{"formula": "amorphous In-Ga-Zn oxide (In:Ga:Zn = 3:1:1)", "case": "O atom (neighbours Zn at 1.91 Å (which has 4 O), In at 2.10 Å (6 O), In at 2.14 Å (5 O); 2.8 Å from the defect) at interstitial H (charge -1; as H on metal; nearest metals Zn at 1.7 Å, In at 1.9 Å, Zn at 2.3 Å, In at 2.7 Å and In at 3.3 Å)", "xc": "HSE06 on r²SCAN geometries", "remark": "such values missed their lab check; a learned potential made the glass; usually not the lowest form at this charge; includes a lasting rearrangement of the glass", "electric quadrupole coupling constant C_Q of the O-17 nucleus [MHz]": 5.32, "asymmetry parameter η of the electric field gradient tensor": 0.76}
{"formula": "O(2×1)/Mo(110) with threefold-hollow adsorption at θ_O = 0.5", "case": "Al atom (in C2H6Al; bonded to 2 C, and to 2 O of the surface) of reacted AlMe3 (split into C2H6Al (on O) and CH3 (on Mo)), surface concentration Γ = 0.89 nm⁻²", "xc": "RPBE ΔSCF on r²SCAN+rVV10 geometries", "remark": "not checked against measurements; other products may be lower", "core-level Al 2p3/2 binding-energy shift (relative to Al bonded to 3 C in gaseous AlMe3, after adding the adsorbate-free surface's work function) [eV]": -1.17}
{"formula": "Co in place of one Ir atom 2.2 Å below the stepped Ir(211) surface", "xc": "rev-vdW-DF2", "h_Co above the clean-surface top atomic plane [angstrom]": -2.28, "off-center displacement of Co [angstrom]": 0.04, "shortest Co–Ir distance [angstrom]": 2.58, "Co Bader charge [e]": 0.44, "change in the slab's magnetic moment [μB]": 1.9, "Δr_max (host atoms) [angstrom]": 0.08}
{"formula": "hydroxylated monoclinic ZrO2(-111), with 4.5 bridging OH per nm², carrying the product of O-H* + Ru(EtCp)2 → O-Ru(EtCp)* + EtCpH", "case": "reaction Ru(EtCp)* + H2 → RuH(EtCp)* + H* (with that H on an atom that held the fragment), surface cell area 1.33 nm²", "xc": "r²SCAN+rVV10", "remark": "the precursor's own reaction is doubtful", "Bader charge of the reacting O atom at the transition state [e]": -1.25, "Bader charge of the reacting Ru atom at the transition state [e]": 0.77}
{"formula": "H interstitial in an Ru(0001)/amorphous HfO2/Ru(0001) stack", "case": "located in the electrode at a distance of 3.2 Å from interface #1, areal concentration 10.5×10¹³ cm⁻²", "xc": "HSE06", "remark": "one site in one model; run without spin; only its sign was checked against measurements", "electron barrier shift (positive for an increase in effective work function) [eV]": 0.00}
{"formula": "CH3NH* → CH3* + NH* on Ni-terminated δ-Ni2Si(100) (b < a < c)", "xc": "harmonic transition-state theory on RPBE//rev-vdW-DF2", "log10 of the rate constant of the forward reaction in s⁻¹ at 200 °C": -4.7, "log10 of the rate constant of the forward reaction in s⁻¹ at 300 °C": -1.5, "log10 of the rate constant of the forward reaction in s⁻¹ at 400 °C": 0.7, "log10 of the reverse rate constant in s⁻¹ at 300 °C, per site at unit coverages": 1.2}
{"formula": "amorphous HfO2 bearing 6.7 OH groups per square nanometer", "case": "surface Hf atom (bonded to 6 O, and to O of the adsorbate; 3.3 Å below the adsorbate-free surface's top heavy atom) beside intact adsorbed CF3COOH, surface concentration Γ = 0.84 nm⁻²", "xc": "r²SCAN ΔSCF on r²SCAN+rVV10 geometries", "remark": "its lab check passed, but had no case like this; one small patch, and a learned potential made the glass; at best metastable, as a reacted form is lower; a bond of the surface opens; less sure for a transition metal in a compound", "hafnium 4f7/2 core-electron binding energy shift (ΔCEBE) from the same level in the substrate [eV]": 0.17, "Hf 4f7/2 initial-state shift vs. the substrate line [eV]": 0.08, "final-state (screening) contribution to the Hf 4f7/2 binding energy shift from the substrate line [eV]": 0.09}
{"formula": "aqueous equilibrium [Ce(H2O)9]⁴⁺ + NH3 ⇌ [Ce(NH3)(H2O)8]⁴⁺ + H2O", "xc": "LC-ωPBE-D3(BJ)/SMD//B3LYP-D4 with no outer waters", "remark": "the same calculation in ωB97M-V/SMD missed its lab check; the method's mean absolute error on like measurements is 8.8 log units", "log₁₀ K_bind (25 °C)": 4.0}
{"formula": "gaseous WF4(OH)2", "xc": "PBE0-D3(BJ)", "electric dipole moment [D]": 3.03, "highest occupied molecular orbital eigenvalue, ε_HOMO [eV]": -10.68, "calculated HOMO-LUMO energy gap [eV]": 7.11, "ZPE [kJ/mol]": 96.2, "standard molar entropy at 298 K [J/(mol K)]": 399, "harmonic IR peak position of the most intense band [cm⁻¹]": 686}
{"formula": "c-silicon", "case": "N at an interstitial site neighboring a S substitutional, charge +1, atom: S with 3 Si at 2.30 to 2.33 Å, part of the defect", "xc": "HSE06 ΔSCF on r²SCAN geometries", "remark": "such values missed their lab check, which had only other elements; one k-point can split like atoms by about 0.3 eV; less sure, as charge may have moved towards the hole", "S 2p XPS chemical shift vs. S on the Si site (q = 0) [eV]": 0.57}
{"formula": "hydrogenated amorphous silicon carbonitride (SiCN:H) with 21% H (modelled as Si46N32C26H28)", "case": "reaction Si-H + HF → Si-F + H2 of one molecule with one Si-H bond, at one 1.48 Å bond picked for a low product, with the attacked Si bonded to 1 H and 3 N, and the leaving H to 1 Si", "xc": "rev-vdW-DF2 on r²SCAN+rVV10 geometries", "remark": "barely checked against measurements; the glass is a bond-switching model; this glass's gap and easiest reactions may be those of defects; probably about 0.2 eV too low, to judge by coupled cluster on molecules", "ΔE‡ (relative to the separated gas molecule and glass) [eV]": 1.23, "barrier height from the molecule's lowest-energy configuration adjacent to the bond [eV]": 1.63}
{"formula": "β-phase Ga2O3(010) surface after hydroxylation, with areal densities of 5.8 nm⁻² for terminal OH and 5.8 nm⁻² for bridging OH", "case": "reaction O-H* + SnMe4 → O-SnMe3* + CH4 (first ligand exchange), 1.37 nm² supercell", "xc": "r²SCAN+rVV10", "d(H–C) at the TS (bond formed) [angstrom]": 1.54, "d(Sn–O) at the TS (bond formed) [angstrom]": 2.20, "transition-state interatomic distance of the O–H bond broken in the reaction [angstrom]": 1.11, "transition-state interatomic distance of the Sn–C bond broken in the reaction [angstrom]": 2.55, "lower-bound estimate of the transition structure's imaginary frequency [cm⁻¹]": 849}